Calculated properties

DFT (PBE) gives a (10-10)-oriented surface of VTaC2 [#166] (5.3 Å film) (remark: doubtful: it includes the strain energy of another functional's geometry) an E_surf of 3.3 J m-2. MACE-MPA-0 (machine-learned potential) predicts that a (010)-oriented surface of FeSb2 [#58] (13.0 Å film) has an E_surf of 0.9 J m-2. SevenNet-l3i5 (machine-learned potential) gives a (11-20)-oriented surface of SnGe2Se3 [#156] (8.0 Å film) an E_surf of 0.2 J m-2. PET-MAD-S 1.6 (machine-learned potential) predicts that a (010)-oriented surface of TiHfSi2 [#11] (3.7 Å film) has an E_surf of 2.0 J m-2.